a learned potential, on a structure that the potential relaxed and DFT didn't gives Cu₄SiSbP₇ (No. 2) a volume by a learned potential, on a structure that it relaxed and DFT didn't of 17.23 Å³ per atom, a formation energy by a learned potential, on a structure that it relaxed and DFT didn't of -0.094 eV per atom and an energy above rivals by a learned potential, on a structure that it relaxed and DFT didn't of 66 meV per atom. HSE gives Ba₂SrCu₃O₆ (No. 12) a largest atomic moment of 0.64 μB, a magnetisation of 0.00 T and a lead of parallel spins over the best other order of -978 meV per magnetic atom. GGA-PBE gives double perovskite Pb₂MgTeO₆ (No. 225) an energy of formation of -1.41 eV per atom. the Bethe-Salpeter equation (on r2SCAN's bands) gives Li₄₇N₁₁Te₇ (No. 8) (gap: HSE06) a binding energy of the lowest singlet exciton by the Bethe-Salpeter equation of 0.281 eV, a height of the first bright exciton above the lowest singlet of 162 meV, a separation of the lowest singlet from the first that isn't dark of 162 meV, a total oscillator strength of the first bright exciton of 0.15 per nm³, a best-polarised oscillator strength of the first bright exciton of 0.5 per nm³ and a height of the lowest singlet exciton above the lowest triplet of 14.7 meV. r²SCAN gives NaRu2P2 (I4/mmm) (no spin) a theoretical band gap of 0.00 eV. GGA-PBE predicts that CaCePt₂ (No. 225) has a largest atomic moment of 0.64 μB, a magnetisation of 0.10 T, a size of the spin polarisation at Fermi level of 70 % and a lead of parallel spins over the best other order of 8 meV per magnetic atom. DD-r2SCANH with spin-orbit coupling predicts that RbBaCuC₄ (No. 107) has an excess of the least direct gap over the band gap by DD-r2SCANH of 0.21 eV. HSE predicts that Ba₂CoSbO₆ (No. 99) has an energy of formation of -2.06 eV per atom. HSE predicts that CdFeS₂ (No. 122) has a theoretical band gap of 2.40 eV. HSE gives AlHTe (I-4) a theoretical least direct gap of 3.62 eV. r²SCAN predicts that Mn₂Ge₃ (No. 164) has a shear modulus of 18.7 GPa and a Young's modulus of 51.2 GPa. r²SCAN predicts that IrP₃H₆ (No. 155) has a density of 4.45 g/cm³, an energy above competing phases of 62 meV/atom and a cohesive energy of 3.37 eV/atom.